Simulation summary

Crystal; Space group; Case; Theory; Net spin on the atom (in its Voronoi cell) [electrons]
diamond cubic Si; Fd-3m; B on Si's site next to interstitial Fe, charge +1, spin 2, about Cs symmetry, nucleus: Si with 1 B at 2.10 Å and 3 Si at 2.39 Å, 4.27 Å from the atom with the most spin; r2SCAN on HSE06 geometries; 0.025
4H-silicon carbide; -; Si-on-C antisite defect (Si_C), 4H polytype, charge +1, spin 1/2, on the quasi-cubic site of C, about C1 symmetry, nucleus: Si with 4 C at 1.88 to 1.91 Å, 4.8 Å from the atom with the most spin; r2SCAN on HSE06 geometries; 0.015